We ran HSE06 on r2SCAN geometries on an O atom (bonded to 2 In, 1 Ga and 1 Zn; 3.93 Å from the defect) at interstitial H (charge +1; as a hydroxyl; nearest metals Ga at 2.5 Å, Ga at 2.5 Å, In at 2.6 Å, Ga at 2.7 Å and In at 3.1 Å) in amorphous indium gallium zinc oxide with an atomic ratio of In:Ga:Zn = 2:2:1 (remark: such values missed their lab check; a learned potential made the glass; the sign means little, as η is near 1) and found that its ¹⁷O QCC (C_Q) is 3.21 MHz.
When an O atom (bonded to 3 In and 1 Ga at 1.93 to 2.30 Å) in amorphous In-Ga-Zn oxide (In:Ga:Zn = 4:1:1) (defect-free, quenched sample 1) is calculated with LAK on r2SCAN geometries (remark: such values missed their lab check; a learned potential made the glass; the sign means little, as η is near 1), the ¹⁷O QCC (C_Q) is -1.49 MHz.
We ran r2SCAN on an O atom (bonded to 3 In and 1 Zn; 2.36 Å from the defect) at an O vacancy (charge 0; the missing O was bonded to 3 In; nearest metals In at 2.0 Å, Zn at 2.2 Å, In at 2.4 Å, In at 2.5 Å and In at 2.9 Å) in amorphous indium gallium zinc oxide with an atomic ratio of In:Ga:Zn = 5:1:3 (remark: such values missed their lab check; a learned potential made the glass; the structure isn't a minimum in HSE06; it may ionize in a larger cell) and found that its ¹⁷O QCC (C_Q) is 1.89 MHz and its η_Q is 0.15.
We ran HSE06 on r2SCAN geometries on an O atom (bonded to 2 In and 1 Zn; 3.77 Å from the defect) at interstitial H (charge -1; as H on metal; nearest metals In at 1.8 Å, Ga at 2.1 Å, Ga at 2.6 Å, Ga at 2.8 Å and Ga at 2.8 Å) in a-InGaZnO4 obtained at a quenching rate of 3 K ps⁻¹ (remark: such values missed their lab check; a learned potential made the glass; usually not the lowest form at this charge; includes a lasting rearrangement of the glass; the sign means little, as η is near 1) and found that its ¹⁷O QCC (C_Q) is 4.72 MHz.
When an O atom (bonded to 3 Zn; 3.12 Å from the defect) at interstitial H (charge -1; as a hydroxyl; nearest metals Zn at 2.5 Å, Ga at 2.6 Å, Zn at 2.6 Å, Zn at 2.6 Å and Zn at 2.6 Å) in amorphous oxide of Ga and Zn in the atomic ratio 1:1 is calculated with r2SCAN (remark: such values missed their lab check; a learned potential made the glass; it may ionize in a larger cell; metals trap two of the electrons, and in HSE06 such forms are almost never as stable as charge +1; includes a lasting rearrangement of the glass), the ¹⁷O QCC (C_Q) is 5.05 MHz and the η_Q is 0.14.
When an O atom (bonded to 2 In, 1 Ga and 1 Zn; 3.08 Å from the defect) at interstitial H (charge -1; as H on metal; nearest metals In at 1.8 Å, Zn at 1.8 Å, Ga at 2.8 Å, In at 2.9 Å and Zn at 3.0 Å) in amorphous indium gallium zinc oxide with an atomic ratio of In:Ga:Zn = 4:2:3 is calculated with HSE06 on r2SCAN geometries (remark: such values missed their lab check; a learned potential made the glass; usually not the lowest form at this charge), the ¹⁷O QCC (C_Q) is 2.46 MHz.
We ran HSE06 on r2SCAN geometries on an O atom (neighbours Ga at 1.85 Å (which has 4 O), Ga at 1.90 Å (5 O), Ga at 1.99 Å (4 O); H at 2.21 Å; 2.22 Å from the defect) at interstitial H (charge -1; as H on metal; nearest metals Ga at 1.6 Å, Ga at 1.7 Å, Ga at 2.5 Å, Ga at 2.6 Å and Ga at 3.2 Å) in amorphous Ga2O3 (remark: such values missed their lab check; a learned potential made the glass; usually not the lowest form at this charge) and found that its ¹⁷O QCC (C_Q) is 4.82 MHz and its η_Q is 0.49.
When an O atom (bonded to 3 Ga; 3.72 Å from the defect) at interstitial H (charge -1; as a hydroxyl; nearest metals Ga at 2.4 Å, Ga at 2.6 Å, Ga at 2.6 Å, Ga at 2.8 Å and Zn at 2.8 Å) in amorphous oxide of Ga and Zn in the atomic ratio 5:1 is calculated with r2SCAN (remark: such values missed their lab check; a learned potential made the glass; it may ionize in a larger cell; metals trap two of the electrons, and in HSE06 such forms are almost never as stable as charge +1; includes a lasting rearrangement of the glass; the sign means little, as η is near 1), the ¹⁷O QCC (C_Q) is 4.42 MHz and the η_Q is 0.91.
We ran LAK on r2SCAN geometries on an O atom (bonded to 1 In and 2 Ga; 2.52 Å from the defect) at an O vacancy (charge +2; the missing O was bonded to 2 In and 2 Ga; nearest metals In at 2.2 Å, Ga at 2.2 Å, Ga at 2.3 Å, In at 2.4 Å and In at 3.0 Å) in amorphous In-Ga-Zn oxide (In:Ga:Zn = 3:2:1) (remark: such values missed their lab check; a learned potential made the glass; includes a lasting rearrangement of the glass) and found that its ¹⁷O QCC (C_Q) is 3.25 MHz.
When an O atom (bonded to 1 In, 2 Ga and 1 Zn; 2.05 Å from the defect) at interstitial H (charge -1; as a hydroxyl; nearest metals Ga at 2.4 Å, Zn at 2.6 Å, Ga at 2.6 Å, Ga at 2.6 Å and In at 2.9 Å) in amorphous indium gallium zinc oxide with an atomic ratio of In:Ga:Zn = 2:1:1 is calculated with HSE06 on r2SCAN geometries (remark: such values missed their lab check; a learned potential made the glass; the structure isn't a minimum in HSE06; metals trap two of the electrons, and in HSE06 such forms are almost never as stable as charge +1; includes a lasting rearrangement of the glass; the sign means little, as η is near 1), the ¹⁷O QCC (C_Q) is 2.29 MHz.
We ran LAK on r2SCAN geometries on an O atom (bonded to 3 Ga at 1.87 to 1.92 Å) in amorphous In-Ga-Zn oxide (In:Ga:Zn = 1:4:1) (defect-free, quenched sample 1) (remark: such values missed their lab check; a learned potential made the glass) and found that its ¹⁷O QCC (C_Q) is 4.35 MHz.
When an O atom (bonded to 3 In; 3.22 Å from the defect) at an O vacancy (charge 0; the missing O was bonded to 1 In and 2 Ga; nearest metals Ga at 1.2 Å, In at 1.9 Å, Ga at 2.1 Å, Ga at 3.3 Å and Zn at 3.4 Å) in amorphous indium gallium zinc oxide with an atomic ratio of In:Ga:Zn = 2:1:2 is calculated with r2SCAN (remark: such values missed their lab check; a learned potential made the glass; it may ionize in a larger cell), the ¹⁷O QCC (C_Q) is 4.71 MHz and the η_Q is 0.58.